crystal, space group, system, theory, remark, result
Ga₄In₆Te₂₅, "C2/m, No. 12", -, r²SCAN+rVV10, -, density 5.86 g/cm³; energy above competing phases 8 meV/atom; cohesive energy 2.88 eV/atom
BiO₁₉Ta₇, "P6̄c2, No. 188", -, HSE06, -, theoretical least direct gap 4.52 eV
CGaY, "Cmcm, No. 63", -, vdW-DF-cx, -, net moment 0.00 μB/atom
Be4Si, I4/m, -, "r²SCAN, from the Fermi surface", -, mean plasma frequency 10.39 eV
CsSnTeF, P4mm, -, HSE06 with spin-orbit coupling, -, linear coefficient of the conduction edge's spin splitting in HSE06 0.88 eV Å; overall share of the conduction edge's spins on one axis in HSE06 50 %; excess of the least direct gap over the band gap with spin-orbit coupling in HSE06 0.00 eV; overall share of the valence edge's spins on one axis in HSE06 50 %; valley splitting of the valence edge in HSE06 0.000 meV; share of Rashba's pattern in the conduction edge's spins in HSE06 46 %
Al₄MgP₆Si, "P2₁, No. 4", -, HSE06, -, theoretical band gap 2.41 eV
Cs₂MoN₄Si, "F4̄3m, No. 216", -, HSE06, -, net moment 0.00 μB/atom
GeP, "Fm3̄m, No. 225", -, r2SCAN, -, net moment 0.00 μB/atom
GeIn₂S, "I4̄2d, No. 122", "temperature: 900, bands: hse06, carriers: holes, doping: 19", r²SCAN's bands fitted to HSE06's (with spin-orbit coupling), -, "band gap of the bands used, in HSE06 with spin-orbit coupling 0.60 eV"
B₂CaO₄, "Pbcn, No. 60", -, r2SCAN, without LO-TO splitting, top optical phonon 1612 cm-1
La₂N₄O₃SrTa₂, "Cmc2₁, No. 36", -, rev-vdW-DF2, -, net moment 0.00 μB/atom
Zn2SnGe2As2Se, P-4m2, temperature: 300, "Boltzmann equation in PET-MAD, on a structure that the potential relaxed and DFT didn't", -, "mean lattice thermal conductivity at 300 K by the Boltzmann equation in a learned potential 15.75 W/(m K); lattice thermal conductivity in its best direction at 300 K by the Boltzmann equation in a learned potential 17.36 W/(m K); lattice thermal conductivity in its worst direction at 300 K by the Boltzmann equation in a learned potential 12.52 W/(m K); ratio of the best direction's lattice thermal conductivity to the worst's at 300 K by the Boltzmann equation in a learned potential 1.39; mean lattice thermal conductivity with one isotope of each element at 300 K by the Boltzmann equation in a learned potential 16.56 W/(m K); mean width of the phonons, as a share of their frequency, at 300 K by the Boltzmann equation in a learned potential 0.72 %"